First-principles data

Formula	Space group	Case	Theory	Remark	Result	lab value
PdRh<sub>3</sub>Ni<sub>4</sub>As<sub>2</sub>P<sub>2</sub>	I4mm, No. 107	-	r2SCAN meta-GGA	-	longitudinal wave velocity of the polycrystalline aggregate 5.611 km s⁻¹; speed of sound (shear waves, polycrystal) 2.679 km s⁻¹; Debye temperature from elastic constants 384.7 K	-
Hf2Ge	I4/mcm	Ta substituting for Hf, 1 in 16	MS2	doubtful: it includes the strain energy of another functional's geometry	substitution energy E<sub>sub</sub> 0.45 eV	-
TaNi<sub>2</sub>Al<sub>5</sub> (100) surface	I4/mmm, No. 139	d<sub>slab</sub> = 3.9 Å	r2SCAN meta-GGA	-	DOS within ~0.2 eV of E<sub>F</sub> 0.484 states/eV per atom	-
B<sub>4</sub>N<sub>3</sub>P	Amm2, No. 38	neutral P vacancy (V<sub>P</sub>), 64 atoms per supercell	DFT (PBEsol)	-	net μ<sub>spin</sub> per cell 1 μ_B; largest on-site spin moment 0.105 μ_B	-
InGa<sub>2</sub>Al<sub>3</sub>Sb<sub>2</sub>P<sub>4</sub>	P1, No. 1	-	r2SCAN meta-GGA	-	enthalpy of formation -0.43 eV/atom	-
Zr<sub>2</sub>PdAl<sub>3</sub>	P6<sub>3</sub>/mmc, No. 194	Li substitutional on Pd (Li<sub>Pd</sub>), 1 in every 6 substituted	r2SCAN meta-GGA	-	DOS within ~0.4 eV of E<sub>F</sub> 0.799 states/eV per atom	-
Hf<sub>3</sub>Ir<sub>2</sub>Au<sub>3</sub>	P-62m, No. 189	Li substitutional on Au (Li<sub>Au</sub>), 1 in every 9 substituted	HSE06 hybrid DFT	doubtful	DOS within ~0.4 eV of E<sub>F</sub> 0.362 states/eV per atom	-
Co<sub>3</sub>Ge<sub>2</sub> (10-11) surface	R-3m, No. 166	d<sub>slab</sub> = 12.5 Å	MACE-MPA-0 (machine-learned potential)	-	specific surface energy 1.43 J m-2	-
Rb2PdAgF6	I4/mmm	-	HSE06 hybrid DFT	-	DOS within ~0.4 eV of E<sub>F</sub> 0.243 states/eV per atom	-
Mg3ZnS4	P-43m	-	HSE06 hybrid DFT	-	computed maximum bandgap in the neighbourhood of the Fermi energy 4.076 eV; computed energy of the lowest unoccupied state relative to the highest occupied state 4.076 eV	-
Pb<sub>8</sub>S<sub>7</sub>Se	Cmmm, No. 65	neutral Pb self-interstitial (Pb<sub>i</sub>), 32 atoms per supercell	DFT (PBEsol)	-	largest host-atom relaxation distance 1.405 angstrom	-
V<sub>11</sub>Co (001) surface	Immm, No. 71	d<sub>slab</sub> = 12.3 Å	r2SCAN+rVV10	-	specific surface energy 3.20 J m-2	-
In2Al	C2/c	Cd substituting for Al, 1 in 8	DFT (PBEsol)	-	substitution energy E<sub>sub</sub> -0.03 eV	-
Sc<sub>3</sub>Rh	Pnma, No. 62	Lu substitutional on Sc (Lu<sub>Sc</sub>) (12-fold site), 1 in every 24 substituted	r2SCAN+rVV10	-	substitution energy E<sub>sub</sub> 0.09 eV	-
CaScZnGa	-	film with its surfaces parallel to the (110) planes, ~7 Å thick, outermost Ca replaced by Ba	DFT (PBEsol)	-	vacuum work function 2.48 eV	-
scheelite-type strontium chromate	-	-	DD-RSH-CAM	-	computed maximum bandgap in the neighbourhood of the Fermi energy 5.939 eV; computed energy of the lowest unoccupied state relative to the highest occupied state 5.939 eV	SrCrO4 (P21/c): band gap = 2.44 eV